| Compound | System | Functional | e²qQ/h for ¹¹B [MHz] | η | N↑ − N↓ in the atom's Voronoi cell [electrons] | s-orbital spin population in the atom's PAW sphere [electrons] |
|---|---|---|---|---|---|---|
| h-BN | magnesium at the boron position, at the measured lattice, charge 0, spin 1/2, about C1 symmetry, nucleus: B with 3 N at 1.43 to 1.45 Å, 1.43 Å from the atom with the most spin | hybrid DFT (HSE06) | 3.61 | 0.24 | 0.006 | -0.002 |